crystal	symmetry	method	remark	Mg3Y2Mn–Zn3Y2Mn mixing energy (P4/mmm endmembers as reference) [meV per atom]
Mg3Zn3Y4Mn2	I4/mmm	AM05	doubtful: it includes the strain energy of another functional's geometry	33.74